Calculated properties

Within DFT-LDA, the (010) surface of Y2Cu2Ga in C2/c (8.1 Å film) (remark: doubtful: it includes the strain energy of another functional's geometry) is found to have a surface energy σ of 1.69 J/m^2.
Within PET-MAD-S 1.6 (machine-learned potential), the (100) surface of In5P2As3 in C2 (19.0 Å film) is found to have a surface energy σ of 0.95 J/m^2.
monoclinic BiGaSr₄(010) in C2/c, monoclinic (14.7 Å slab) was studied in r2SCAN meta-GGA, where its surface energy σ equals 0.35 J/m^2.
monoclinic CuGeO₃(010) in P2₁/c, monoclinic (10.1 Å slab) was studied in r²SCAN+D3(BJ), where its surface energy σ equals 1.56 J/m^2.
cubic Al₂CuRu(110) in Fm3̄m, cubic (10.5 Å slab) was studied in rev-vdW-DF2 (remark: doubtful: it includes the strain energy of another functional's geometry), where its surface energy σ equals 1.60 J/m^2.
tetragonal CoRu₄Hf₅(110) in P4/mmm, tetragonal (4.5 Å slab) was studied in PET-OMat-S (machine-learned potential), where its surface energy σ equals 1.96 J/m^2.
Within r2SCAN meta-GGA, monoclinic AlIn₂F₆(010) in C2/m, monoclinic (7.2 Å slab) is found to have a surface energy σ of 0.26 J/m^2.
Within PET-OMAD-S (machine-learned potential), the (100) surface of PtSbAs in P21/c (12.5 Å film) is found to have a surface energy σ of 0.86 J/m^2.
The (010) surface of Ca3Cu2O5 in Immm (7.6 Å film) was studied in optPBE-vdW (remark: doubtful: it includes the strain energy of another functional's geometry), where its surface energy σ equals 1.20 J/m^2.
Within DFT (PBEsol), the (110) surface of Ti3Rh2Pd in P4/mmm (8.2 Å film) is found to have a surface energy σ of 2.07 J/m^2.
Within TM, monoclinic Rh₃Ir₂(010) in P2₁/m, monoclinic (5.7 Å slab) (remark: doubtful: it includes the strain energy of another functional's geometry) is found to have a surface energy σ of 3.25 J/m^2.
Within r2SCAN meta-GGA, hexagonal Rh₃HfGe₂(101̄0) in P6₃/mmc, hexagonal (7.3 Å slab) is found to have a surface energy σ of 1.93 J/m^2.
Within DFT (PBEsol), tetragonal InTl₄Br₅(100) in I4/m, tetragonal (15.5 Å slab) is found to have a surface energy σ of 0.11 J/m^2.
monoclinic Zn₇Ir₃(100) in C2/m, monoclinic (13.3 Å slab) was studied in DFT (PBEsol), where its surface energy σ equals 1.95 J/m^2.
tetragonal ordered Sr₀.₅Ca₁.₅Zn(110) in P4mm, tetragonal (10.5 Å slab) was studied in optPBE-vdW (remark: doubtful: it includes the strain energy of another functional's geometry), where its surface energy σ equals 0.58 J/m^2.
tetragonal ordered HgS₀.₅Te₀.₅(110) in I4̄2d, tetragonal (8.8 Å slab) was studied in HSE06 hybrid DFT (remark: doubtful: it includes the strain energy of another functional's geometry), where its surface energy σ equals 0.12 J/m^2.
Within MACE-MPA-0 (machine-learned potential), tetragonal KBH₄(001) (9.8 Å slab) is found to have a surface energy σ of 0.20 J/m^2.
rhombohedral ScO(112̄0) in R3̄m, rhombohedral (8.2 Å slab) was studied in MACE-MPA-0+D3(BJ) (machine-learned potential), where its surface energy σ equals 1.11 J/m^2.
Within MS-B86bl, the (110) surface of Sc4HfRu in P4/mmm (4.5 Å film) (remark: doubtful: it includes the strain energy of another functional's geometry) is found to have a surface energy σ of 1.33 J/m^2.
Within mBEEF, rhombohedral W₄Nb₃(101̄1) in R3̄m, rhombohedral (7.7 Å slab) (remark: doubtful: it includes the strain energy of another functional's geometry) is found to have a surface energy σ of 3.40 J/m^2.
tetragonal Ga₃PtMg(100) in I4mm, tetragonal (7.6 Å slab) was studied in r2SCAN meta-GGA, where its surface energy σ equals 0.94 J/m^2.
tetragonal Sc₂YSb₃(100) in I4/mmm, tetragonal (6.3 Å slab) was studied in DFT-LDA (remark: doubtful: it includes the strain energy of another functional's geometry), where its surface energy σ equals 1.35 J/m^2.
orthorhombic ZnCaBaP₂(100) in Cmc2₁, orthorhombic (8.3 Å slab) was studied in optB86b-vdW+U (remark: doubtful: it includes the strain energy of another functional's geometry), where its surface energy σ equals 1.02 J/m^2.
Within BEEF-vdW, the (100) surface of Zr2FeSi2 in P4/mbm (12.3 Å film) (remark: doubtful: it includes the strain energy of another functional's geometry) is found to have a surface energy σ of 2.23 J/m^2.